DFT results

PBEsol on HSE06 geometries predicts that N on C's site next to a vacancy of C in 3C-SiC [F-43m] (3C polytype, charge 0, spin 1/2, about Cs symmetry, nucleus: C with 4 Si at 1.87 to 1.90 Å, 1.87 Å from the atom with the most spin, mean of 2 alike) has an isotropic ¹³C hyperfine coupling constant of 17.1 MHz, a dipolar ¹³C hyperfine coupling constant T (A∥ = a_iso + 2T) of 4.43 MHz and a spin-up minus spin-down electron count in the atom's Voronoi cell of 0.045 electrons.